DFT results

Compound; Symmetry; Method; Long-wavelength refractive index; Clamped-ion dielectric permittivity ε(∞); Real refractive index (589 nm); Long-wavelength refractive-index anisotropy; Refractive-index anisotropy at 589 nm; Abbe value
monoclinic Li2InHP2O8; P21; r2SCAN shifted to the HSE06 gap; 1.62; 2.62; 1.63; 0.015; 0.016; 73